Simulation summary

r2SCAN+rVV10 gives the reaction GaCl2* + F* + HCl(g) → GaCl3* + HF(g) at the added Ga atom (originally bonded to 6 F) on (01$\bar{1}$2) surface of GaF$_3$ with one extra GaF$_3$ unit (2.01 nm^2 surface supercell) (remark: not checked against measurements) an energy of reaction for ligand uptake of -0.01 eV. PBE0-D3(BJ)//ωB97X-D3(BJ) predicts that the gas-phase dissociative electron attachment e⁻ + SnCl3(NMe2) → SnCl3 + NMe2⁻ (remark: not checked against measurements) has a thermochemical reaction threshold ΔE(0 K) of 1.93 eV. PBEsol (partly with r2SCAN force constants) + T-matrix and Boltzmann transport predicts that a Ta$_{In}$ center in bixbyite In$_2$O$_3$ (C2 site of the In sublattice, net charge +2, ignoring scattering by free electrons and holes) (remark: the same calculation in r2SCAN missed its lab check on dopants that give free carriers; the defect's scattering is probably a little low) has a lattice thermal conductivity (LTC) with 1 × 10^17 defects/cm^3 at room temperature of 12.8 W/m·K, a 300 K lattice thermal conductivity at a defect density of 1E18 cm-3 of 12.8 W/m·K, a lattice thermal conductivity at room temperature for a defect concentration of 1 × 10¹⁹ cm⁻³ of 12.6 W/m·K, a κ$_{latt}$(300 K) at a defect concentration of 1×10²⁰ cm⁻³ of 11.4 W/m·K and a lattice thermal conductivity at room temperature for a defect concentration of 1 × 10²¹ cm⁻³ of 7.73 W/m·K. LAK on r2SCAN geometries predicts that an In atom (neighbours O at 2.18, 2.19, 2.19, 2.22, 2.23 and 2.23 Å; nearest metal Ga at 3.12 Å; 3.92 Å from the defect) at an O vacancy holding one H (charge 0; as H on metal; the missing O was bonded to 1 In and 2 Ga; nearest metals In at 1.5 Å, Ga at 1.8 Å, Zn at 2.3 Å, Ga at 2.8 Å and Zn at 3.7 Å) in amorphous In-Ga-Zn-O (In:Ga:Zn = 1:2:1) (remark: a learned potential made the glass; this form is never the stable one in HSE06) has a s-orbital spin population in the atom's PAW sphere of -0.001 electrons, an α minus β p-electron population in the atom's PAW sphere of -0.001 electrons and a n$_d$↑ − n$_d$↓ in the atom's PAW sphere of 0.000 electrons. HSE06 on r2SCAN geometries gives an H atom (of a hydroxyl; nearest O at 0.986 and 1.78 Å; its O has In at 2.08 Å (which has 5 O), In at 2.26 Å (6 O), In at 2.59 Å (5 O)) at interstitial H (charge -1; as a hydroxyl; nearest metals In at 2.6 Å, In at 2.6 Å, In at 2.7 Å, Ga at 2.8 Å and In at 2.8 Å) in amorphous In-Ga-Zn-O (In:Ga:Zn = 2:2:1) (remark: such values missed their lab check, which had only other elements; a learned potential made the glass; it may ionize in a larger cell; metals trap two of the electrons, and in HSE06 such forms are almost never as stable as charge +1) a ²H quadrupole coupling C_Q (eQV_zz/h) of 0.230 MHz and a quadrupolar asymmetry of 0.06. optB88-vdW//r2SCAN+rVV10 predicts that the reaction [C4H4S]* + Mo(CO)6 → [C4H4S]Mo(CO)5* + CO at a full inhibitor layer of thiophene (bound by thiophene → C4H4S*; 2.7 per nm²) on W(110) (clean surface) (simulation cell cross-section 1.48 nm²) (remark: not checked against measurements; other bonds change too) has a reaction energy from the separated reactants to the adsorbed products of -2.18 eV and a reaction energy to the fully separated products, referenced to the separated reactants of 0.34 eV. r2SCAN gives Y substituting for Ru at the I2 intrinsic stacking fault on (0001) in Ru (No. 194) (remark: this method missed its lab check; the reference site may not be converged) a change in fault energy per 1% of sites, estimated for a dilute random solid solution of -53.1 mJ/m². PBE0-D3(BJ)//ωB97X-D3(BJ) gives the gas-phase dissociative electron attachment e⁻ + Ti(NH2)2(NMe2)2 → Ti(NH2)(NMe2)2⁻ + NH2 (remark: not checked against measurements; a ground state's spin is unsure) a thermochemical reaction threshold ΔE(0 K) of 3.63 eV. transition-state theory on RPBE//r2SCAN+rVV10 gives the etch step (*O)3HfF + H2O(g) → (*O)2HfF(OH)···*OH (H2O adding across the Hf-O back bond; Hf in place of the reacting Si atom) on (101) surface of α-cristobalite SiO$_2$ with a single-silanol density of 4.9 nm⁻² (supercell cross-section 1.63 nm²) (remark: r2SCAN+rVV10 missed its lab check on barriers) a log10(r/s⁻¹) for barrier crossing per vacant site from the gas at 1 Torr and 250 °C of -0.4, a log10(r/s⁻¹) for barrier crossing per vacant site from the gas at 1 Torr and 600 °C of 0.7, a log10 of the rate constant in s⁻¹ for passage from the adsorbed state through the TS at 25 °C of 1.2, a log10 of the rate constant in s⁻¹ for passage from the adsorbed state through the TS at 250 °C of 6.3 and a log10 of the rate constant in s⁻¹ for passage from the adsorbed state through the TS at 600 °C of 9.1. HSE06 gives the (V$_{Al}$–Be$_{Al}$) defect complex in AlN (spin-polarized, total moment 2 μB at charge state +2 and 1 μB at charge state +1) (remark: the same atoms are lower as another defect) a (+/2+) CTL above the VBM of 0.84 eV and a (+/2+) CTL below the CBM of 4.75 eV. PBEsol gives LiTaO$_3$ (No. 161) (LiNbO$_3$-type crystal, [01$\bar{1}$$\bar{1}$] shear loading on (01$\bar{1}$2), cell otherwise free to relax) a Cauchy shear stress τ under 14.9% shear deformation of 9.87 GPa. non-spin-polarized r2SCAN+rVV10//rev-vdW-DF2 in VASP predicts that the reaction CH3C(CH)OH* → CH3C(C)OH* + H* on Ir(211) (remark: the same calculation in rev-vdW-DF2 missed its lab check; these minima needn't be the lowest) has a forward reaction barrier relative to the local minimum directly before the TS of 0.687 eV and a reverse activation barrier from the local minimum immediately after the transition state of 0.477 eV.